DFT results

| compound | symmetry | system | method | result |
|---|---|---|---|---|
| Sc$_{2}$ZnO$_{4}$ spinel | - | Sc-site Ga, site fraction 1/8 | DFT (r2SCAN) | lattice parameter along the a axis 8.678 Å; avg. dopant–NN distance (6 neighbors) 2.026 Å; relative variation of the volume per atom -1.653 % |
| ordered SiS$_{0.5}$Se$_{1.5}$ | Cm | - | B3PW91 | computed width of the largest electronic gap close to E$_{F}$ 3.329 eV; computed gap between the highest occupied and lowest unoccupied levels 3.329 eV |